Computed values

formula	system	method	remark	result
an O vacancy with added NH near the interface of SiO2 on Si0.5Ge0.5(001) strained to Si	0.3 Å into the Si0.5Ge0.5 from interface 1	HISS	one site in one model; shallow levels aren't counted	stable charge across the gap of Si0.5Ge0.5 0.00 e
SiO2(101) (α-cristobalite, 4.9 single silanols/nm²)	band of the Si-O stretch of O bonded to Hf and Si (mixed with the Hf-O stretch of O bonded to Hf and Si; motion of the slab's own bonds; one mode per cell) at the reacting site after the step O-HfCl3* + HCOOH → O-HfCl2(O2CH)* + HCl (earlier: HfCl4 binds at O-H and loses Cl as HCl), 1.6 nm² per periodic cell	GGA-PBEsol	another conformer than in r2SCAN+rVV10; the product may have lower forms	mean length of the stretching bonds 1.626 Å